formula, space group, functional, total magnetic moment per atom [μB per atom]
MgMoN2, P6_3/mmc, r²SCAN, 0.00
Ta12Ni11B10, P-6m2, r²SCAN, 0.00
calcium-ferrite-type CaCo2O4, -, r²SCAN, 0.00
HfZr2O3, P-62c, r²SCAN, 0.00
Ba7SrPb4Ti4O24, R-3m, r²SCAN, 0.00
YMg2N2, P-3m1, vdW-DF-cx, 0.00
Ti6SnN3, P6_3/mmc, r²SCAN, 0.00
TlCuTiTe3, P2_1/m, r²SCAN, 0.00
WC, I4_1md, r²SCAN, 0.00
CaTa4N3, R-3m, r²SCAN, 0.00
Sr2BeSi2O7, P-421m, r²SCAN, 0.00
Ti3Ge, Pm-3m, r²SCAN, 0.00